Simulation summary

Formula & Case & Functional & Remark & Log10 of the net rate per site in s⁻¹, ignoring competing reactions (150 °C) & Log10 of the net rate per site in s⁻¹, ignoring competing reactions (250 °C) & Log10 of the net rate per site in s⁻¹, ignoring competing reactions (350 °C) & Log10 of the net rate per site in s⁻¹, ignoring competing reactions (450 °C) \\
\hline
dried non-crystalline SiO$_{2}$ featuring exposed, strained Si sites and free OH groups at an areal density of 1.4 nm⁻² & reaction SiHCl3 → SiHCl2* + Cl* (opening one of the surface's Si-O bonds), 1.45 nm² cell, gas at 10 Pa & transition-state theory on optB88-vdW//r²SCAN+rVV10 & r2SCAN+rVV10 missed its lab check on sticking probabilities; one patch of a glass that a learned potential made; the product can fall back, so it assumes a further step that takes 1 s; the slab has a lower form & 2.1 & 0.1 & -1.9 & -3.5 \\